DFT results

| Formula | Space group | System | Theory | Remark | Calculated band gap [eV] | lab value |
|---|---|---|---|---|---|---|
| Hf2ZrTiO8 | Cmm2 | -2% uniaxial strain along [100] | MS2 | - | 2.91 | - |
| Fe-Mn-Sn compound FeMn₂Sn | Fm-3m | - | DFT-PBE | - | 0.00 | - |
| NaCdHBr₂ | Pmmm | pressure: 5 GPa | vdW-DF | - | 1.63 | - |
| fluorite-type platinum dialuminide | - | under biaxial strain of +2% in the (001) plane, other dimensions fixed | rVV10 | - | 0.00 | unstrained PtAl2 (Fm-3m): band gap = 0 eV (a metal, no gap) |
| orthorhombic zinc tin nitride | Pna2₁ | - | DFT-HSE06 | - | 1.22 | - |
| platinum palladium nickel silicide PtPd₂NiSi₄ | Pm | pressure: 1.5 GPa | DFT-PBE | - | 0.00 | - |
| tungsten molybdenum oxide W₃MoO₁₂ | I4mm | under uniaxial strain of -1.6% in the [110] direction | HSE06@PBE | - | 1.98 | - |
| silver tin phosphide Ag₃SnP₇ | P2₁/m | under biaxial strain of +3% in the (001) plane, other dimensions fixed | HSE06@PBE | doubtful: the k-points may have missed a band edge, or a crossing of bands | 1.29 | - |
| Ga₂SeS | P6₃mc | under uniaxial strain of -2% in the [1-100] direction | HSE06@PBE | - | 1.88 | - |
| SbVS₄ | P6₃/mmc | - | vdW-DF-C09 | - | 0.00 | - |
| Fe5Rh4Ni | P4/m | - | DFT-PBEsol | - | 0.00 | - |
| sodium calcium yttrium selenide Na₃CaYSe₄ | P-43m | - | HSE06@PBE | - | 3.32 | - |
| magnesium bismuth selenide Mg₄Bi₂Se | P4/mmm | - | r2SCAN+rVV10 | - | 0.00 | - |
| Ti-W-Nb-Ru compound TiWNb₃Ru₅ | Pm | - | DFT-PBEsol | - | 0.00 | - |
| barium silver zirconium telluride BaAg₂ZrTe₄ | Cmm2 | - | DFT-PBE | - | 1.30 | - |
| hexagonal Ni2In | P63/mmc | at 4.5 GPa | vdW-DF-cx | - | 0.00 | - |